| crystal | space group | case | method | remark | nearest-neighbour distance dNN of S (neighbour: Mo), charge +2 [angstrom] | displacement of S from the lattice site in charge state +2 [angstrom] | nearest-neighbour distance dNN of S (neighbour: Mo), charge 0 [angstrom] | displacement of S from the lattice site in charge state 0 [angstrom] | nearest-neighbour distance dNN of S (neighbour: Mo), charge -2 [angstrom] | displacement of S from the lattice site in charge state -2 [angstrom] |
|---|---|---|---|---|---|---|---|---|---|---|
| β-MoSi2 | P6222 | S on Si's site | DD-RSH-CAM | this charge state isn't settled | 2.50 | 0.02 | 2.42 | 0.24 | 2.39 | 0.35 |